Calculated properties

| Formula | Symmetry | Functional | Remark | Energy of mixing from CsInBr3 and RbInBr3 in the Imm2 structure [meV/atom] |
|---|---|---|---|---|
| CsRbIn2Br6 | Cm, No. 8 | DFT-HSE06 | doubtful: it includes the strain energy of another functional's geometry | 0.701 |